We ran r²SCAN+rVV10 on CrBiBPTe6 in R3 and found that its volumetric mass density is 6.09 g/cm3, its ΔE vs. competing phases is 97 meV/atom and its crystal binding energy relative to isolated atoms is 3.30 eV/atom.
We ran r²SCAN on Th2TiWN6 in Fm-3m and found that its volumetric mass density is 10.45 g/cm3, its ΔE vs. competing phases is 169 meV/atom and its crystal binding energy relative to isolated atoms is 6.72 eV/atom.
We ran r²SCAN on Sc3MnC4 (scandium manganese carbide) in Immm and found that its volumetric mass density is 4.33 g/cm3, its ΔE vs. competing phases is -32 meV/atom, its crystal binding energy relative to isolated atoms is 6.27 eV/atom and its Fermi-level density of states is 0.25 per eV per atom.
We ran r²SCAN on ZrNbMoN5 (zirconium niobium molybdenum nitride) in P21 and found that its volumetric mass density is 5.42 g/cm3, its ΔE vs. competing phases is 81 meV/atom and its crystal binding energy relative to isolated atoms is 6.18 eV/atom.